Calculated properties

Q: What does transition-state theory on HSE06-D3(BJ)//r²SCAN+rVV10 give for trimethylaluminium adsorbed on amorphous SiO2 with 4.1 OH per nm² (1.45 nm² cell, gas at 10 Pa) (remark: not checked against measurements; one patch of a glass that a learned potential made; the slab has a lower form)?
A: The log10 of the equilibrium fractional coverage by the intact molecule, ignoring reactions (250 °C) is -4.1.

Task: estimate the transition-state theory on rev-vdW-DF2//r²SCAN+rVV10 result for (1-ethyl-1,4-cyclohexadiene)(ethylbenzene)ruthenium adsorbed on a full inhibitor layer of 3-hexyne (bound by hexyne → C6H9* + ½ H2; 3.2 per nm²), less one molecule per cell, on clean Ru(0001) (surface cell area 1.57 nm², p = 10 Pa) (remark: not checked against measurements; with estimated vibrations).
Answer: log10 of the equilibrium fractional coverage by the intact molecule, ignoring reactions (250 °C) -10.5

Task: estimate the transition-state theory on rev-vdW-DF2//r²SCAN+rVV10 result for tricarbonyl(cycloheptatriene)molybdenum adsorbed on a full inhibitor layer of 3-hexyne (bound by hexyne → C6H9* + ½ H2; 3.4 per nm²) on clean W(110) (surface cell area 1.48 nm², p = 10 Pa) (remark: not checked against measurements; with estimated vibrations).
Answer: log10 of the equilibrium fractional coverage by the intact molecule, ignoring reactions (250 °C) -9.9

Task: estimate the transition-state theory on ωB97M-V//r²SCAN+rVV10 result for HfCl4 adsorbed on a full inhibitor layer of acetylacetone (enol) (bound by Hacac + NH2* → C5H7O2* + NH3; 3.4 per nm²), less one molecule per cell, on amorphous Si₃N₄ with 4.3×10¹⁴ cm⁻² NH₂ and 4.3×10¹⁴ cm⁻² NH (surface cell area 1.16 nm², p = 10 Pa) (remark: not checked against measurements; one patch of a glass that a learned potential made; the slab has a lower form; with estimated vibrations).
Answer: log10 of the equilibrium fractional coverage by the intact molecule, ignoring reactions (250 °C) -0.2